Computed values

With revPBE, we obtain for ZnCdGa₄O₈ (F4̄3m, cubic) (remark: doubtful: it includes the strain energy of another functional's geometry) an enthalpy of mixing ΔH_mix from the Fd3̄m end members CdGa₂O₄ and ZnGa₂O₄ of 11.46 meV/atom.